Computed values

Calculations on hexagonal Sn1 Ti2 (space group P6$_3$/mmc, No. 194) with WC yield a ΔE$_f$ of -0.39 eV/atom.
Calculations on orthorhombic Ir5 Ru1 (space group Cmmm, No. 65) with MACE-MPA-0 (machine-learned potential) yield a ΔE$_f$ of -0.02 eV/atom.
Calculations on LaAuMgSb2 (space group P3m1) with r2SCAN meta-GGA yield a ΔE$_f$ of -0.84 eV/atom.
With N12, we obtain for tetragonal K1 Se4 Ta1 Tl2 (space group I$\bar{4}$2m, No. 121) a ΔE$_f$ of -0.69 eV/atom.
With MS1, we obtain for Ti3VSi2 (space group Cmmm) (remark: doubtful: it includes the strain energy of another functional's geometry) a ΔE$_f$ of -0.48 eV/atom.
Calculations on monoclinic Cl4 Cs1 In1 K2 (space group P2/m, No. 10) with PET-OMAD-S (machine-learned potential) yield a ΔE$_f$ of -1.67 eV/atom.
Calculations on orthorhombic Li1 Na1 Nb2 Se6 (space group Pmm2, No. 25) with r2SCAN meta-GGA yield a ΔE$_f$ of -0.81 eV/atom.
With r2SCAN meta-GGA, we obtain for tetragonal Al1 Na1 Se2 (space group I4/mcm, No. 140) a ΔE$_f$ of -1.21 eV/atom.
With DFT (PBEsol), we obtain for cubic P1 Rh1 Ti1 (space group F$\bar{4}$3m, No. 216) a ΔE$_f$ of -1.01 eV/atom.
With HSE06 hybrid DFT, we obtain for orthorhombic Pd1 Sn1 (space group Cmcm, No. 63) a ΔE$_f$ of -0.59 eV/atom.
With DFT (PBEsol), we obtain for GeSbO2I (space group I4mm) a ΔE$_f$ of -1.08 eV/atom.
With HSE06 hybrid DFT, we obtain for rhombohedral In1 O2 V1 (space group R$\bar{3}$m, No. 166) (remark: doubtful: the cells may be in different spin or electronic states, so their differences needn't come from the stated change) a ΔE$_f$ of -2.00 eV/atom.
Calculations on monoclinic Ba1 Ni2 O8 Sr5 (space group C2, No. 5) with SOGGA yield a ΔE$_f$ of -2.20 eV/atom.
Calculations on monoclinic Al1 Ga1 Te3 (space group P2$_1$/m, No. 11) with DFT-LDA yield a ΔE$_f$ of -0.28 eV/atom.
Calculations on trigonal As1 Sb1 Sr1 (space group P3m1, No. 156) with DFT (PBEsol) yield a ΔE$_f$ of -0.60 eV/atom.
Calculations on tetragonal Mn3 Pt1 (space group P4mm, No. 99) with HSE06 hybrid DFT (remark: not the ground state) yield a ΔE$_f$ of -0.47 eV/atom.